First-principles data

| compound | symmetry | case | functional | result |
|---|---|---|---|---|
| Ni2Pt8RuIrSi8 | Pm | - | GGA-PBEsol | enthalpy of formation -0.62 eV atom⁻¹ |
| MnCo4Pd | P2/m | Pt substituting for Pd, 1 in 6 | r²SCAN | substitution energy E_sub -0.51 eV |
| Hf3Si2 | - | thin film exposing the (101) face, ~8 Å thick | r²SCAN | DOS within ~0.2 eV of EF 0.730 states/eV per atom |
| Ti2Sn3Se10 | P-1 | Te substituting for Se (site 2 of 5), 1 in 20 | rVV10 | DOS within ~0.4 eV of EF 0.401 states/eV per atom |